Simulation summary

HSE06 on r2SCAN geometries gives a Zn atom (bonded to 4 O; 3.52 Å from the defect) at interstitial H (charge -1; as H on metal; nearest metals Zn at 1.6 Å, In at 1.8 Å, Zn at 2.4 Å, Zn at 2.9 Å and Zn at 3.1 Å) in a-InZnO (In:Zn = 1:2) (remark: such values missed their lab check; a learned potential made the glass; usually not the lowest form at this charge) a ⁶⁷Zn NMR quadrupolar coupling parameter C_Q of 23.6 MHz.
HISS gives the complex formed by substitutional calcium on the gallium site and substitutional boron on the gallium site in hexagonal gallium nitride (M_tot = 2 μ_B at q = +1, M_tot = 1 μ_B at q = 0) (remark: the same atoms are lower as another defect; such barriers missed their lab check, and real ones can be far lower) a classical hole capture barrier at charge 0 from the configuration coordinate diagram of 0.04 eV and a ΔE_b for h⁺ capture (Marcus), initial charge state 0 of 0.04 eV.
r2SCAN predicts that substitutional rhodium on the titanium site in rutile (titanium dioxide) (net moment 2 μB in the +1 state and 1 μB in the 0 state, metastable atomic configuration in the +1 and 0 states) (remark: depends on the cell's size; such energies were too low in their lab check) has a vertical PL energy, conduction band electron captured by the defect at q = +1 of 1.22 eV.
PBEsol on HSE06 geometries gives Cr on B's site in BN (F-43m) (charge 0, spin 3/2, about C2v symmetry, nucleus: Cr with 4 N at 1.81 to 1.82 Å, part of the defect and with the most spin) (remark: transition-metal guests' couplings missed their lab check; the orbital term is left out, and may be large) an isotropic ⁵³Cr hyperfine coupling constant of 15.1 MHz and a ⁵³Cr dipolar hyperfine coupling A_dip (A∥ = A_iso + 2A_dip) of 4.55 MHz.
r2SCAN on HSE06 geometries gives the complex formed by substitutional titanium on the silicon site and a silicon-on-carbon antisite defect in 4H-silicon carbide (4H polytype, charge +1, spin 1/2, on the quasi-cubic site of C and the quasi-cubic site of Si, about C3v symmetry, nucleus: C with 4 Si at 1.88 to 1.89 Å, 3.31 Å from the atom with the most spin, mean of 3 alike) a Voronoi atomic spin population ρ of 0.028 electrons.
r2SCAN+rVV10 gives a surface Ti atom (bonded to 2 H and 9 Ti, and to C and N of the adsorbate; 0.3 Å above the adsorbate-free surface's top heavy atom; one of 2 alike) beside reacted SiMe3(NHSiMe3) (split into C6H12NSi2 (on Ti) and 7 × H (on Ti)) on adsorbate-free Ti (0001) facet (surface coverage 0.84 nm⁻²) (remark: other products may be lower) a minimum Ti–H bond length of 1.95 angstrom, a longest Ti–H bond length of 1.97 angstrom, a shortest Ti–Ti bond of 2.83 angstrom, a longest Ti–Ti bond of 3.11 angstrom, a titanium–carbon bond distance to the adsorbate of 2.15 angstrom and a titanium–nitrogen bond distance to the adsorbate of 2.25 angstrom.
DD-RSH-CAM predicts that substitutional barium on the beryllium site in wurtzite beryllium oxide (#186) (remark: this charge state isn't settled) has a shortest Ba–O separation, defect charge +2 of 2.17 angstrom, a Δr(Ba) from the lattice site, q = +2 of 0.10 angstrom, a shortest Ba–O separation, defect charge +1 of 2.18 angstrom, a Δr(Ba) from the lattice site, q = +1 of 0.12 angstrom, a shortest Ba–O separation, defect charge 0 of 2.23 angstrom and a Δr(Ba) from the lattice site, q = 0 of 0.11 angstrom.
r2SCAN predicts that gold diffusion by exchange with a vacancy in TiTaN₂ (#141) (atomically ordered alloy, impurity substituting for nitrogen and paired with a vacant nitrogen site) has a Bader charge on Au in the most stable configuration of -1.07 e, a magnetic moment of the gold atom in the minimum-energy configuration of 0 μB, a defect-induced volume change upon relaxation, lowest-energy state of 14.2 Å^3, a shortest Au-Ti distance in the lowest-energy state of 2.39 angstrom, a shortest Au-Ta distance in the lowest-energy state of 2.50 angstrom and a shortest Au-N distance in the lowest-energy state of 2.92 angstrom.
r2SCAN ΔSCF on HSE06 geometries gives a Si atom (bonded to 4 O at 1.58 to 1.62 Å; 3.8 Å from the defect's centre; 3.3 Å into the amorphous SiO2 from the other interface) at interstitial C (charge +2; 3.9 Å into the amorphous SiO2 from the interface) in a stack of SiO2 on 4H-SiC(11-20) (remark: atoms' shifts narrowly missed their lab check; one small model of the interface; includes a wider rearrangement of the stack; not converged with the cell's size; the frozen core made Si's shifts 12% too large in test molecules) a XPS binding-energy shift of Si 2p from the same atom's defect-free value of 0.18 eV.
r2SCAN gives the complex formed by an oxygen-site vacancy and substitutional aluminum on the germanium site in hexagonal germania (minimum-energy configuration at every charge state) (remark: the supercell may bias an open shell's anisotropy; not checked against measurements) a formation energy sensitivity to equibiaxial tensile strain in the (001) plane for the defect with charge 0, ∂E_form/∂ε of -17 meV/%, a lowest slope of formation energy vs. tensile strain among defect orientations, uniaxial stress along [100], charge 0 of -38 meV/% and a highest slope of formation energy vs. tensile strain among defect orientations, uniaxial stress along [100], charge 0 of 24 meV/%.
harmonic transition-state theory on rev-vdW-DF2 predicts that the reaction Ni(dmap)2* → Ni(CH3N(CH3)CH2C(CH3)O)(dmap)* + H* on Ni/Si-terminated NiSi(111) precovered with 2.6 Si per nm² (1.54 nm² cell, dmap: 1-dimethylamino-2-propoxide) (remark: this method missed its lab check on clean surfaces' barriers; the barrier may be too high, as the path starts above the reactants' lowest state; may be too fast, as any rise to the separated fragments isn't counted) has a decadic logarithm of the forward rate coefficient in s⁻¹ at 200 °C of 3.4, a decadic logarithm of the forward rate coefficient in s⁻¹ at 300 °C of 5.1, a decadic logarithm of the forward rate coefficient in s⁻¹ at 400 °C of 6.3 and a reactive sticking coefficient at 300 °C (log10) of 0.0.
HSE06 predicts that the complex formed by interstitial hydrogen and substitutional germanium on the aluminum site in wurtzite aluminum nitride (#186) (charge -1, spin 1/2, about Cs symmetry, nucleus: Ge with 1 H at 1.66 Å and 3 N at 2.01 to 2.10 Å, part of the defect and with the most spin) (remark: this charge is never the stable one) has a nuclear quadrupole coupling constant C_Q of ⁷³Ge of 29.9 MHz, an asymmetry of the EFG tensor of 0.65, a Voronoi atomic spin population ρ of 0.300 electrons, a N_s↑ − N_s↓ in the atom's PAW sphere of 0.259 electrons, an integrated p spin density inside the atomic PAW sphere of 0.030 electrons and an atomic d spin population ρ_d (PAW sphere) of -0.002 electrons.
rev-vdW-DF2 predicts that a bilayer of GaSe-type GaInS2 (S-Ga-In-S from the bottom) on PtSe2 sliding from AbC AccA to AbC BaaB stacking (sites lettered from the bottom, anions in capitals, strained to a common lattice) (remark: not checked against measurements; sensitive to the choice of valence shells) has an interlayer binding energy (in AbC BaaB stacking) of 17.40 meV/Å², a ΔE_slide out of AbC BaaB stacking of 20.58 meV per unit cell, a sliding barrier per area (out of AbC BaaB stacking) of 1.715 meV/Å², a ΔE_slide out of AbC AccA stacking of 18.48 meV per unit cell and a peak interlayer shear stress (out of AbC BaaB stacking) of 389 MPa.
HSE06 predicts that N on O's site near the interface of SiO2 on the polar faces of Al0.25Ga0.75N (1.2 Å into the amorphous SiO2 from interface 2, the N face, (000-1), of Al0.25Ga0.75N against SiO2, at a site bonded to 2 Si) (remark: one site in one model; includes a wider rearrangement of the stack; not converged with the cell's size; this method missed its lab check; includes rebonding) has a 1D configuration coordinate offset ΔQ, charge states +1/-1 of 12.2 amu^½ Å.
r2SCAN predicts that an O atom (bonded to 2 In and 1 Zn at 1.96 to 2.16 Å) in amorphous InGaZnO4 (cooled at 3 K/ps) (defect-free, quenched sample 6) (remark: such values missed their lab check; a learned potential made the glass) has a NQCC C_Q for ¹⁷O of 5.20 MHz and an asymmetry η_Q of the quadrupole coupling tensor of 0.27.
r2SCAN ΔSCF gives the complex formed by an arsenic-site vacancy and substitutional beryllium on the aluminum site in cubic aluminum arsenide (charge 0, atom: Al with 3 As at 2.46 to 2.50 Å, 2.2 Å from the defect) (remark: such values missed their lab check, which had only other elements; one k-point can split like atoms by about 0.3 eV) an Al 2p BE shift vs. pristine crystal of 0.12 eV, an initial-state contribution to the Al 2p core-level shift relative to the perfect crystal of 0.48 eV and a core-hole screening component of the aluminum 2p XPS chemical shift vs. the defect-free crystal of -0.36 eV.
r2SCAN predicts that the Pd vacancy on Si-terminated MnP-type PdSi(100) (ideal cut) (remark: not checked against measurements; its lowest form is Si vacancy plus Si on Pd's site; another, rearranged cut of this plane is lower; this ideal face wouldn't be stable in equilibrium) has an effective energy of formation at 300 °C with respect to the bulk stoichiometric crystal of -0.81 eV.
r2SCAN+rVV10//rev-vdW-DF2 predicts that the reaction Rh(acac)(cod)* → Rh(CH3C(O)CHC(CH2)O)(cod)* + H* on Rh(111) precovered with 7.6 O per nm² (1.57 nm² cell, acac: acetylacetonate, cod: 1,5-cyclooctadiene) (remark: the same calculation in rev-vdW-DF2 missed its lab check on clean surfaces' barriers; the layer has a lower arrangement that the search missed; the layer rearranges into a higher form than its reference, and a lower one may exist; the search may have missed a lower arrangement of the layer; the slab's lower magnetic state isn't used) has a ΔΔE_TS (covered − clean, each vs. gas phase) of 1.25 eV.
TASK predicts that an O vacancy with 2 N in place of 2 O beside it near the interface of orthorhombic Hf0.5Zr0.5O2(100) on amorphous Al2O3 (at a depth of 0.7 Å in amorphous Al₂O₃ from interface 1) (remark: one site in one model; one charge is only metastable; the same calculation in HSE06 missed its lab check) has a trap energy above the o-Hf₀.₅Zr₀.₅O₂ valence band maximum, -1/-2 transition of 5.31 eV.
r2SCAN on r2SCAN+rVV10 geometries gives the reaction Si-C + H2S → Si-SH + H-C of one molecule with one Si-C bond in Si₃₂C₁₆O₄₈H₃₂ supercell representing OSG (SiCOH) with one CH₂ bridge per three oxygen bridges (site selected as typical, Si–C distance 1.85 Å, first shell of 2 O and 2 C for the attacked Si, 2 H and 2 Si for the leaving C, Si–C–neighbor angles 110°, 110°, 111°) (remark: barely checked against measurements; the glass is a bond-switching model; probably about 0.2 eV too low, to judge by coupled cluster on molecules) a barrier height ΔE‡ relative to the infinitely separated molecule and glass of 2.49 eV and an activation energy E_a from the lowest-energy pre-reaction state at the bond of 2.79 eV.
r2SCAN+rVV10 gives the reaction Si-O + HF → Si-F + H-O of one molecule with one Si-O bond in glassy CaMgSi₂O₆ (representative scissile bond of 1.65 Å, attacked Si center 4-fold coordinated by O, departing O 2-fold by Si with a bond angle of 121°) (remark: barely checked against measurements; a learned potential made the glass; other bonds change too; probably about 0.2 eV too low, to judge by coupled cluster on molecules; the search is unsure in glasses with a metal) a barrier height ΔE‡ relative to the infinitely separated molecule and glass of 0.99 eV.
PBE0-D3(BJ)/SMD//B3LYP-D4 predicts that aqueous-phase oxidation by the HO₂⁻ anion of the Ge–H bond in SiGe modeled as a Ge(SiH₃)₂(OH)–H cluster (concerted oxidation with 3 additional explicit waters, etchant concentration 1 mol L⁻¹) (remark: this method missed its lab check; ωB97M-V's barriers for Ge and SiGe are far above those from measured etch rates) has an overall free-energy barrier ΔG‡ (25 °C, largest climb from the reactants or any earlier minimum) of 96.8 kJ mol⁻¹ and a log10 of the Eyring rate constant per bond (s⁻¹) at 25 °C and 1 M etchant of -4.2.
DD-RSH-CAM predicts that interstitial tantalum in cristobalite-like germanium diselenide (#122) (remark: a lower state may be missing; spin-orbit coupling matters here, and is left out; less sure for a partly filled d or f shell; a charge may not be stable; this method missed its lab check) has a (3-/4-) charge transition level above the VBM of 2.71 eV and a (3-/4-) charge transition level below the CBM of 0.14 eV.
r2SCAN+rVV10 predicts that the reaction TaCl5 → TaCl4* + Cl* (dissociative adsorption) on Co(0001) surface, no adsorbates or surface termination groups (A = 0.84 nm² per surface cell) has a transition-state Bader charge of the reacting Co atom of -0.33 e, a transition-state Bader charge of the reacting Ta atom of 2.02 e and a transition-state Bader charge of the reacting Cl atom of -0.59 e.